Within DFT (LDA), neutral antisite Hf on the Pd sublattice (next to 1 Ag, 5 Hf and 4 Pd) in tetragonal Hf2Pd3Ag [P4mm] (supercell size: 24 atoms, reference: pure elements) (remark: doubtful: it includes the strain energy of another functional's geometry) is found to have a formation energy E_f of 2.1 eV.
Neutral antisite Pt on the W sublattice in tetragonal WPt6In [P4/mmm] (supercell size: 32 atoms, reference: pure elements) was studied in SevenNet-l3i5 (machine-learned potential), where its formation energy E_f equals 0.9 eV.
Within DFT (LDA), a neutral Ta-site vacancy (site 3 of 5) in monoclinic Ta11Nb [C2/m] (36-atom supercell, Ta-rich conditions) (remark: doubtful: it includes the strain energy of another functional's geometry) is found to have a formation energy E_f of 4.0 eV.
A neutral Si-site vacancy in V-phase Sc2AlSi2 (supercell size: 30 atoms, reference: pure elements) was studied in mBEEF (remark: doubtful: it includes the strain energy of another functional's geometry), where its formation energy E_f equals 1.9 eV.
Within PET-OMAD-S (machine-learned potential), neutral N in an interstitial position in tetragonal LaPd4P2 [P42/mnm] (supercell size: 28 atoms, reference: pure elements) is found to have a formation energy E_f of 0.6 eV.
Within DFT-HSE06, neutral antisite Mg on the Ru sublattice in tetragonal MgRu2Sn2 [P4/mbm] (supercell size: 30 atoms, reference: pure elements) (remark: doubtful: it includes the strain energy of another functional's geometry) is found to have a formation energy E_f of 1.1 eV.
A neutral S-site vacancy (site 5 of 6) in rhombohedral ordered Cd0.625Zn0.375S0.75Te0.25 [R3m] (supercell size: 48 atoms, reference: pure elements) was studied in optPBE-vdW (remark: doubtful: it includes the strain energy of another functional's geometry), where its formation energy E_f equals 2.0 eV.
Within DFT (LDA), a neutral Ga-site vacancy in monoclinic GaAl2Sb3 [P2] (supercell size: 24 atoms, reference: pure elements) is found to have a formation energy E_f of 2.4 eV.
Within SevenNet-l3i5 (machine-learned potential), a neutral Y vacancy (next to 3 As and 3 Te) in Y8As3Te4Se [R-3m] (32-atom cell, from the pure elements) is found to have a formation energy E_f of 1.8 eV.
Within optB88-vdW, neutral antisite Ru on the Li sublattice in monoclinic LiRuO3 [C2/m] (supercell size: 30 atoms, reference: pure elements) (remark: doubtful: it includes the strain energy of another functional's geometry) is found to have a formation energy E_f of 2.5 eV.
A neutral N-site vacancy in monoclinic Y4CNSe2 [P2/m] (supercell size: 32 atoms, reference: pure elements) was studied in r²SCAN+D3(BJ) (remark: doubtful: it includes the strain energy of another functional's geometry), where its formation energy E_f equals 4.3 eV.
Within DFT-PBEsol, neutral B in an interstitial position in trigonal Ba6GaSb2 [P31m] (supercell size: 27 atoms, reference: pure elements) is found to have a formation energy E_f of 1.0 eV.